AsCuK₂ (Cmcm) by HSE => computed smallest direct gap 1.92 eV, density ρ 3.16 g cm⁻³, ΔE vs. competing phases -25 meV atom⁻¹
Br₆Cs₃HfI (P4/mbm) by HSE => computed smallest direct gap 3.86 eV, computed fundamental gap including spin–orbit effects 3.53 eV
Al₂BeO₆Si (Pnma) by HSE => computed smallest direct gap 7.93 eV
BCCl₃O₂ (P6₃/mmc) by r2SCAN+rVV10 => computed smallest direct gap 5.06 eV